First-principles data

formula & space group & case & functional & remark & Fermi contact term for ⁶⁹Ga [MHz] & dipolar hyperfine coupling T(⁶⁹Ga) (A∥ = A$_{iso}$ + 2T) [MHz] \\
\hline
wurtzite GaN & P63mc & Mg on Ga's site, charge 0, spin 1/2, about C1 symmetry, nucleus: Ga with 4 N at 1.90 to 1.96 Å, 1.9 Å from the atom with the most spin, mean of 2 alike & HSE06 & may not be the lowest state of this charge; the cell is far too small for this state; the isotropic part lacks core polarization & -30.6 & -0.69 \\